formula, symmetry, system, method, relative area of the {0001} form in the equilibrium morphology [%]
trigonal Ba3ZnRuIrO9, #164, -, r2SCAN+rVV10, 18
trigonal CdAl, #164, -, r2SCAN+rVV10, 39
hexagonal MgHf, #187, face: (0 0 1), r2SCAN+rVV10, 30
hexagonal Y5Si3H, #193, -, r2SCAN meta-GGA, 2
T2-MgAl2C2, P-3m1, face: (0 0 1), r2SCAN meta-GGA, 26
LiIr, P-6m2, face: (0 0 1), r2SCAN meta-GGA, 14